Calculated properties

- LuNi2Pb (Fm-3m): r²SCAN net spin moment 0.0 μB/atom
- LaCeIr4 (F-43m, No. 216): r²SCAN net spin moment 0.1 μB/atom
- TiNb4 (I4/mmm, No. 139): GGA-PBE net spin moment 0.0 μB/atom
- CsO2 (Fmmm, No. 69): r2SCAN+U net spin moment 0.0 μB/atom
- TlScS2 (P6_3/mmc, No. 194): GGA-PBE net spin moment 0.0 μB/atom
- SrCa (Pm-3m, No. 221): GGA-PBE net spin moment 0.0 μB/atom
- Fe4NiP (Cmmm, No. 65): r²SCAN net spin moment 1.8 μB/atom
- Na5NpO6 (C2/m, No. 12): GGA-PBE net spin moment 0.0 μB/atom